ωB97M-V//ωB97X-D3(BJ) gives the gas-phase dissociation Si(O)MeF⁻ → Si(O)Me⁻ + F (remark: not checked against measurements) a reaction energy for dissociation at 0 K of 5.20 eV.
ωB97M-V//ωB97X-D3(BJ) predicts that bond cleavage in gaseous SnCl2I2⁻ yielding SnClI2⁻ and a neutral Cl atom (remark: not checked against measurements) has a reaction energy for dissociation at 0 K of 2.21 eV.